Calculated properties

Q: What does HSE06 hybrid DFT give for the (010) surface of Cd4HgTe5 in Cm (6.9 Å film)?
A: The mean nearest-neighbor separation is 2.788 Å, the vertical distance between the film's topmost and bottommost nuclei is 5.036 Å and the shortest nearest-neighbor distance is 2.768 Å.

Q: What does N12 give for antimony at the polonium position (6-fold site) in RaPo3 in P4/mbm (substitution level 1/24) (remark: doubtful: it includes the strain energy of another functional's geometry)?
A: The substitution energy is 0.8 eV.

Q: What does revM06 give for nitrogen at the carbon position in aluminum monoxycarbide in P-4m2 (substitution level 1/8)?
A: The calculated maximum bandgap in the neighbourhood of the Fermi energy is 1.929 eV and the calculated energy gap between occupied and unoccupied states is 0.000 eV.

Q: What does rVV10 give for a sheet of CdAt2 in R-3m (1L)?
A: The calculated minimum direct band gap is 1.737 eV.

Task: estimate the DFT-LDA result for HoAuPb in F-43m.
Answer: electronic density of states near the Fermi level (within about 0.2 eV) 6.122 states/eV per atom, mean magnitude of the group velocity on the Fermi surface 0.278 10⁵ m/s, near-E_F spin polarization -97.57 % and largest on-site spin moment 3.791 μB

Task: estimate the r2SCAN+D3(BJ)-ATM result for Ti2GaN in P63/mmc.
Answer: electronic density of states near the Fermi level (within about 0.4 eV) 0.407 states/eV per atom

Task: estimate the r2SCAN meta-GGA result for GaInP2 (11-20) in P3m1 (8.0 Å thin film).
Answer: surface energy 0.6 J/m2

Task: estimate the HISS result for chlorine at the iodine position (site 1 of 2) in a sheet of zirconium diiodide (substitution level 1/24) (remark: doubtful: the step to a band edge, which was taken from another method's bands, may not hold here).
Answer: calculated maximum bandgap in the neighbourhood of the Fermi energy 0.824 eV and calculated energy gap between occupied and unoccupied states 0.824 eV